First-principles data

With RPBE//rev-vdW-DF2, we obtain for the (100) facet of HfSi (hafnium monosilicide) (#62) (outer planes as cut: Hf/Hf/Si/Si at depths of 0.0/1.0/1.9/2.5 Å, axes: 6.9 × 3.8 × 5.2 Å) (remark: not checked against measurements) a vacuum work function of 3.56 eV.

With optB88-vdW//rev-vdW-DF2, we obtain for the H-transfer step from adsorbed CH3NHC to the Ir(111) surface, CH3NHC* → CH2NHC* + H* (remark: the same calculation in rev-vdW-DF2 missed its lab check) an energy barrier for the surface reaction from the adsorbed initial state of 1.02 eV.

Calculations on the transition state for the gas-phase ligand-exchange reaction WO2Cl2 + Zn(C2H5)2 → WO2(C2H5)Cl + Zn(C2H5)Cl (reaction path with spin multiplicity 1) with ωB97X-D3(BJ) yield a magnitude of the imaginary vibrational frequency of 92 cm-1 and a net Hirshfeld charge on the first reactant moiety of 0.00 e.

Calculations on the reaction O-H* + Hf(MeCp)2Me(OMe) → O-Hf(MeCp)2Me* + MeOH (Hf(MeCp)2Me(OMe) = methoxo(methyl)bis(methylcyclopentadienyl)hafnium) at a full inhibitor layer of (dimethylamino)trimethylsilane (bound by SiMe3(NMe2) + H* → SiC3H9* + C2H7N; 2.8 per nm²) on amorphous SiO2 with 4.1 OH/nm² (10 Pa gas pressure, 1.45 nm² cell) with transition-state theory on r2SCAN+rVV10 (remark: not checked against measurements; a higher saddle may lie on the way; a spectator ligand has slipped on or left its metal; one patch of a glass that a learned potential made; the slab has a lower form; with estimated vibrations) yield a log₁₀ of the net reaction rate per surface site (s⁻¹) at 150 °C, side reactions ignored of -34.5, a log₁₀ of the net reaction rate per surface site (s⁻¹) at 250 °C, side reactions ignored of -28.9 and a log₁₀ of the net reaction rate per surface site (s⁻¹) at 350 °C, side reactions ignored of -25.0.

Calculations on the product complex of the gas-phase silylation Al(CH3CH(CH3)O)(CH3)2 + Si2H6 → Al(CH3CH(CH3)O)(SiH3)(CH3) + SiH3CH3 (calculated as a singlet) with ωB97X-D3(BJ) yield a r_Si–C (bond formed during the reaction) of 1.86 Å and a Mayer bond order of the new Si–C bond made by the reaction of 1.14.

With LAK ΔSCF on r2SCAN geometries, we obtain for an O atom (neighbours Zn at 1.83 Å (which has 3 O), Ga at 1.85 Å (4 O), Zn at 1.95 Å (5 O); 3.45 Å from the defect) at an O vacancy holding one H (charge -1; as H on metal; the missing O was bonded to 1 Ga and 2 Zn; nearest metals Ga at 1.8 Å, Zn at 2.0 Å, Zn at 2.6 Å, Zn at 3.2 Å and Zn at 3.7 Å) in amorphous indium gallium zinc oxide with an atomic ratio of In:Ga:Zn = 1:1:2 (remark: not checked against measurements; a learned potential made the glass; it may ionize in a larger cell; metals trap two of the electrons, and in HSE06 such forms are almost never as stable as charge +1; includes a lasting rearrangement of the glass; without the cell's charged background, about 0.2 eV higher per unit of positive charge) an O 1s BE shift vs. mean O BE of the defect-free film of -0.06 eV.

With scalar-relativistic r2SCAN, we obtain for the isolated neutral Na–Xe diatomic system (lowest-energy state found, μ > 0 for Xe(δ+) polarity) (remark: the basis may hold a barely bound electron too tightly) a dipole moment with the atoms 0.35 Å apart of 0.19 D.

Calculations on rutile-phase TiO2 containing 2 Y in place of Ti and 1 vacant O site per 8 formula units (lowest-energy config. found, fully strained (101) epi film on SnO2, SG P1) with r2SCAN+rVV10 (remark: not checked against measurements) yield an O-projected weight of the valence band edge of 0.99, a titanium character of the conduction-band-edge states of 0.93 and an oxygen character of the conduction-band-edge states of 0.05.

With a collision-limit estimate on ωB97M-V//PBE0-D3(BJ), we obtain for the gas-phase reaction Ti(NMe2)2 → Ti(NMe2) + NMe2 (remark: not checked against measurements; unsure, as CCSD(T) disagrees) a maximum possible log10 k∞ at 200 °C, k∞ in s⁻¹ of -17.9, a maximum possible log10 k∞ at 300 °C, k∞ in s⁻¹ of -11.4 and a maximum possible log10 k∞ at 400 °C, k∞ in s⁻¹ of -6.8.

Calculations on the gas-phase dissociation Ru(PhEt)(C4H6) → Ru(PhEt) + 1,3-C4H6 (PhEt: ethylbenzene, ligand: butadiene) with ωB97M-V//ωB97X-D3(BJ) (remark: not checked against measurements) yield a bond cleavage energy at 0 K of 3.44 eV.

Calculations on the F-43m InAs host with silicon incorporated at 1.56% of the indium lattice positions (2.8×10²⁰ cm⁻³) (periodic doping, neutral charge state, lattice vectors held at pristine r2SCAN+rVV10 values, SOC off) with LAK on r2SCAN geometries (remark: the same calculation in HSE06 missed its lab check) yield a theoretical doping-induced band gap change between the host-like band edges of -0.054 eV.

Calculations on the isolated neutral Cu–Bi diatomic system (pair energy minus the sum of the isolated-atom energies, lowest state found) with scalar-relativistic r2SCAN (remark: not checked against measurements) yield a pair interaction energy at an interatomic distance of 0.35 Å of 8424.8 eV, a pair interaction energy at an interatomic distance of 0.4 Å of 5793.9 eV, a pair interaction energy at an interatomic distance of 0.45 Å of 4105.8 eV, a pair interaction energy at an interatomic distance of 0.5 Å of 2947.3 eV, a pair interaction energy at an interatomic distance of 0.6 Å of 1555.5 eV and a pair interaction energy at an interatomic distance of 0.7 Å of 873.0 eV.